According to DD-RSH-CAM, a silicon atom occupying an oxygen lattice site in hexagonal La₂O₃ (2d site, 4 La + 3 O neighbours, mean distance 2.60 Å) (remark: r2SCAN misplaces the host's 4f levels; a charge may not be stable; the host's gap may be too wide) has a transition level above valence band (+5/+4) of 3.93 eV and a transition level below conduction band (+5/+4) of 2.35 eV.
At the r2SCAN+rVV10 level, hafnium atom replacing zirconium in a free-standing 1T-ZrS₂ monolayer (remark: such values missed their lab check) shows a transition level above valence band (+2/0) of -0.45 eV, a transition level below conduction band (+2/0) of 1.99 eV and a transition level relative to the vacuum level (+2/0) of -7.25 eV.
At the G₀W₀@r2SCAN + r2SCAN relaxation energies level, the cobalt interstitial in polar orthorhombic ZrO₂ (remark: a lower state may be missing; less sure for a partly filled d or f shell; the carriers may be the host's own; a charge may not be stable; the host's gap may be too narrow; not converged with the cell's size; not checked against measurements) shows a transition level above valence band (+4/+3) of 0.31 eV.
According to r2SCAN+rVV10 + spin-orbit coupling, a freestanding GaSe monolayer with one Se atom replaced by O₂ (remark: depends on the cell's size; such values missed their lab check) has a transition level above valence band (0/-1) of 2.61 eV, a transition level below conduction band (0/-1) of -0.04 eV, a transition level relative to the vacuum level (0/-1) of -3.45 eV, a transition level above valence band (-1/-2) of 3.09 eV, a transition level below conduction band (-1/-2) of -0.52 eV and a transition level relative to the vacuum level (-1/-2) of -2.97 eV.
According to dielectric-dependent range-separated hybrid r2SCAN, interstitial S inside the layer in free-standing monolayer WS2 (2H) under 2% biaxial compression (remark: the same atoms are lower as another defect; a charge is only barely stable; such values missed their lab check) has a transition level above valence band (+2/+1) of 0.05 eV, a transition level below conduction band (+2/+1) of 3.07 eV and a transition level relative to the vacuum level (+2/+1) of -6.31 eV.
According to hybrid DFT (HSE06), the nickel interstitial in tetragonal BaTiO₃ (remark: the perfect host is probably unstable at 0 K; a lower state may be missing; less sure for a partly filled d or f shell; the host's gap is unsure; this method missed its lab check) has a transition level above valence band (+3/+2) of 0.63 eV, a transition level below conduction band (+3/+2) of 2.74 eV, a transition level above valence band (+2/+1) of 2.73 eV and a transition level below conduction band (+2/+1) of 0.64 eV.
According to G₀W₀@r2SCAN + r2SCAN+rVV10 relaxation energies, a germanium atom occupying a sulfur lattice site in molybdenite (MoS₂) in P6₃/mmc (remark: not converged with the cell's size; not checked against measurements) has a transition level above valence band (-1/-2) of 1.06 eV.
According to hybrid DFT (HSE06), a palladium atom occupying a hafnium lattice site in monoclinic HfO₂ (total magnetic moment 1 μB for q = -1 and 0 μB for q = -2, metastable configuration at q = -1) has a transition level above valence band (-1/-2) of 1.98 eV and a transition level below conduction band (-1/-2) of 3.74 eV.
According to DD-RSH-CAM, a cobalt atom occupying a silicon lattice site in 4H-SiC (2b site, CN = 4 (C), d_avg = 1.89 Å) (remark: less sure for a partly filled d or f shell; this method missed its lab check) has a transition level above valence band (+1/0) of 0.69 eV, a transition level below conduction band (+1/0) of 2.65 eV, a transition level above valence band (0/-1) of 1.00 eV, a transition level below conduction band (0/-1) of 2.34 eV, a transition level above valence band (-1/-2) of 1.83 eV and a transition level below conduction band (-1/-2) of 1.51 eV.
At the hybrid DFT (HSE06) level, the phosphorus interstitial in α-Si₃N₄ in P31c (remark: a lower state may be missing; the host's gap may be too narrow; this method missed its lab check) shows a transition level above valence band (0/-1) of 3.36 eV, a transition level below conduction band (0/-1) of 2.77 eV, a transition level above valence band (-1/-3) of 4.85 eV and a transition level below conduction band (-1/-3) of 1.28 eV.
According to DD-r2SCAN, a defect pair of a missing nitrogen atom and a zinc atom occupying an aluminum lattice site in wurtzite AlN (energetically preferred configuration in each charge state) (remark: not checked against measurements) has a transition level above valence band (+2/+1) of 1.78 eV, a pressure coefficient of the transition level's height above the valence band (+2/+1) of -28 meV/GPa and a pressure coefficient of the transition level's depth below the conduction band (+2/+1) of 72 meV/GPa.
At the r2SCAN+rVV10 level, a vacancy of Pd in free-standing monolayer PdSe2 (pentagonal) (remark: such values missed their lab check) shows a transition level above valence band (-1/-2) of 2.14 eV, a transition level below conduction band (-1/-2) of -0.53 eV and a transition level relative to the vacuum level (-1/-2) of -3.48 eV.
At the hybrid DFT (HSE06) level, Zn on Ga's site next to interstitial H in InGaZnO4 in P2/m (with its cations ordered, in its lowest form at each charge) (remark: not checked against measurements) shows a transition level above valence band (+1/0) of 0.16 eV, a pressure coefficient of the transition level's height above the valence band (+1/0) of -19 meV/GPa and a pressure coefficient of the transition level's depth below the conduction band (+1/0) of 42 meV/GPa.
According to DD-r2SCAN, a nickel substitutional in diamond cubic Si (energetically preferred configuration in each charge state) (remark: the spin is unsure) has a transition level above valence band (+1/0) of 0.17 eV, a pressure coefficient of the transition level's height above the valence band (+1/0) of -11 meV/GPa and a pressure coefficient of the transition level's depth below the conduction band (+1/0) of -6 meV/GPa. Measurements on Si (Fd-3m) find a defect level above the valence band of 0.15 eV (for Ni, donor, substitutional, DLTS).
According to DD-RSH-CAM, interstitial Si in cubic BAs in F-43m (remark: a lower state may be missing; this method missed its lab check) has a transition level above valence band (+2/0) of 0.93 eV, a transition level below conduction band (+2/0) of 0.87 eV, a transition level above valence band (0/-1) of 1.59 eV and a transition level below conduction band (0/-1) of 0.20 eV.
According to DD-RSH-CAM, a lanthanum atom occupying a titanium lattice site in anatase TiO₂ (remark: less sure for a partly filled d or f shell; this method missed its lab check) has a transition level above valence band (+3/+1) of 1.64 eV, a transition level below conduction band (+3/+1) of 3.02 eV, a transition level above valence band (+1/-1) of 1.96 eV and a transition level below conduction band (+1/-1) of 2.70 eV.
According to hybrid DFT (HSE06), the copper interstitial in alpha-Ga₂O₃ in R-3c (remark: a lower state may be missing; less sure for a partly filled d or f shell; the host's gap may be too narrow; this method missed its lab check) has a transition level above valence band (+3/+2) of 1.12 eV, a transition level below conduction band (+3/+2) of 3.52 eV, a transition level above valence band (+2/+1) of 2.80 eV and a transition level below conduction band (+2/+1) of 1.84 eV.
At the r2SCAN+rVV10 with HSE06 band edges + a hydrogenic model with r2SCAN's band mass level, the phosphorus interstitial in rhombohedral Sb₂Te₃ (remark: an unsure finite-size correction; a lower state may be missing; spin-orbit coupling matters here, and is left out; this method missed its lab check) shows a transition level above valence band (0/-1) of 0.00 eV and a transition level below conduction band (0/-1) of 0.43 eV.
According to DD-RSH-CAM, a carbon atom occupying a tungsten lattice site in 2H-WSe₂ (remark: a charge may not be stable) has a transition level above valence band (+1/0) of 0.06 eV, a transition level below conduction band (+1/0) of 1.45 eV, a transition level above valence band (-1/-2) of 1.24 eV and a transition level below conduction band (-1/-2) of 0.27 eV.
According to DD-RSH-CAM, a germanium atom occupying an arsenic lattice site in B3 AlAs (remark: this method missed its lab check) has a transition level above valence band (+1/0) of 0.19 eV, a transition level below conduction band (+1/0) of 2.04 eV, a transition level above valence band (0/-1) of 0.56 eV and a transition level below conduction band (0/-1) of 1.68 eV.
At the DD-r2SCAN level, an iron substitutional in cubic diamond (C) (spin magnetic moments of 0 and 1 μB in charge states 0 and -1, respectively) shows a transition level above valence band (0/-1) of 4.08 eV and a transition level below conduction band (0/-1) of 1.50 eV.
At the DD-r2SCAN level, a phosphorus atom occupying an oxygen lattice site in α-Al₂O₃ (spin magnetic moments of 1 and 0 μB in charge states 0 and -1, respectively) shows a transition level above valence band (0/-1) of 5.50 eV and a transition level below conduction band (0/-1) of 4.65 eV.
At the hybrid DFT (HSE06) level, interstitial O in amorphous Ga-Zn oxide (Ga:Zn = 1:5) (at a site where it rests at charge 0 as a peroxide ion, with O bonded to Zn at 1.94 Å, Zn at 2.00 Å, and O bonded to Zn at 1.96 Å, Zn at 1.97 Å) (remark: a learned potential made the glass; not checked against measurements, and a related check on crystals missed; one site in one model) shows a transition level above valence band (0/-2) of 1.45 eV.
According to DD-RSH-CAM, a gadolinium atom occupying an yttrium lattice site in trigonal YOF (remark: the host's gap may be too wide; 4f levels left out) has a transition level above valence band (+3/+2) of 1.76 eV and a transition level below conduction band (+3/+2) of 6.76 eV.
At the hybrid DFT (HSE06) level, the phosphorus interstitial in ferroelectric LiNbO₃ in R3c (remark: a lower state may be missing; an unsure finite-size correction; the host's gap is unsure; this method missed its lab check) shows a transition level above valence band (+5/+3) of 3.03 eV and a transition level below conduction band (+5/+3) of 2.20 eV.
According to hybrid DFT (HSE06), nitrogen substituting for oxygen in amorphous indium zinc oxide with In:Zn = 1:5 (avg. of 3 sites, 2 In + 2 Zn around the substituted O position) (remark: a learned potential made the glass; not checked against measurements, and a related check on crystals missed) has a transition level above valence band (+1/-1) of 1.48 eV.
According to r2SCAN with HSE06 band edges, a manganese atom occupying a zinc lattice site in wurtzite ZnO (remark: less sure for a partly filled d or f shell; the host's gap may be too narrow; this method missed its lab check) has a transition level above valence band (+2/+1) of 0.65 eV, a transition level below conduction band (+2/+1) of 1.89 eV, a transition level above valence band (+1/0) of 1.41 eV and a transition level below conduction band (+1/0) of 1.13 eV.
According to hybrid DFT (HSE06), the fluorine interstitial in ferroelectric LiTaO₃ in R3c (remark: a lower state may be missing; a charge may not be stable; the host's gap is unsure; the guest may have taken a host atom's site; this method missed its lab check) has a transition level above valence band (+3/+2) of 1.41 eV, a transition level below conduction band (+3/+2) of 4.08 eV, a transition level above valence band (+2/+1) of 1.56 eV and a transition level below conduction band (+2/+1) of 3.93 eV.
According to G₀W₀@r2SCAN + r2SCAN relaxation energies, a carbon atom occupying an aluminum lattice site in YAG (Y₃Al₅O₁₂) (24d site, 4-fold O coordination, mean distance 1.77 Å) (remark: the host's gap may be too narrow; not converged with the cell's size; not checked against measurements) has a transition level above valence band (+1/-1) of 5.65 eV.
At the r2SCAN with HSE06 band edges level, a zirconium atom occupying an aluminum lattice site in ordered Sc₀.₁₂₅Al₀.₈₇₅N in Cm (chemically ordered alloy, 2a site, 4 N neighbors, mean bond length 1.91 Å) (remark: less sure for a partly filled d or f shell; the host's gap may be too narrow; this method missed its lab check) shows a transition level above valence band (+1/0) of 4.31 eV, a transition level below conduction band (+1/0) of 1.03 eV, a transition level above valence band (0/-1) of 4.83 eV and a transition level below conduction band (0/-1) of 0.52 eV.
According to G₀W₀@r2SCAN + r2SCAN relaxation energies, a fluorine atom occupying a phosphorus lattice site in 3C-GaP (remark: not converged with the cell's size; not checked against measurements) has a transition level above valence band (+2/0) of 0.88 eV.
According to DD-RSH-CAM, a germanium atom occupying a beryllium lattice site in bromellite (BeO) (remark: the host's gap may be too wide) has a transition level above valence band (+2/0) of 6.72 eV, a transition level below conduction band (+2/0) of 4.95 eV, a transition level above valence band (0/-1) of 8.73 eV, a transition level below conduction band (0/-1) of 2.94 eV, a transition level above valence band (-1/-2) of 9.10 eV and a transition level below conduction band (-1/-2) of 2.58 eV.